Simulation summary

Compound & Theory & Remark & Result \\
\hline
P63/mmc MoS2(0001) on Fm-3m Mg2Sn(111) & r2SCAN+rVV10 & - & interface separation energy 0.509 J/m^2; minimum atom–atom distance between film and substrate 2.68 Å; interfacial dipole shift 1.16 eV \\
Fm$\bar{3}$m Al(100)/Im$\bar{3}$m Cs(110) interface & r2SCAN+rVV10 & - & interface separation energy 0.708 J/m^2; minimum atom–atom distance between film and substrate 3.46 Å; work function difference (Al minus Cs) 2.22 eV \\
GaN–In$_{0.25}$Al$_{0.6875}$Ga$_{0.0625}$N heterointerface, strained to GaN (10$\bar{1}$0) & HSE06+SOC & - & calculated band gap of In$_{0.25}$Al$_{0.6875}$Ga$_{0.0625}$N 3.55 eV \\
F-43m ZnSe(110) on Fm-3m Li2S(110), fit 2 & r2SCAN+rVV10 & - & interface separation energy 0.372 J/m^2; minimum atom–atom distance between film and substrate 2.38 Å; interfacial dipole shift 0.963 eV \\
P4/mbm YB$_4$(001)/I4/mmm Sr$_4$As$_2$O(001) interface & r2SCAN+rVV10 & - & minimum atom–atom distance between film and substrate 2.04 Å; interfacial dipole shift 1.10 eV \\
Fm$\bar{3}$m Ag(100)/Pm$\bar{3}$m SrZrO$_3$(100) Schottky contact & r2SCAN+rVV10 with HSE06 band edges & this method failed a lab check: a barrier's change between two metals on one substrate & E$_c$ − E$_F$ at the interface 2.04 eV; E$_F$ − E$_v$ at the interface 2.81 eV \\
P41212 MgAs4(100) on Cmce P(010) & r2SCAN+rVV10 with HSE06 band edges & - & VBO (MgAs$_4$ relative to P) -0.321 eV; CBO (MgAs$_4$ relative to P) 0.689 eV \\
Sn(100) on MoN(0001) (δ-MoN type) & r2SCAN+rVV10 & - & work of interfacial separation per unit area 1.53 J/m^2; min(W$_{sep}$, 2γ_metal) 1.19 J/m^2; contact angle (CA) 0 deg; interface distance d$_{int}$ 1.66 Å \\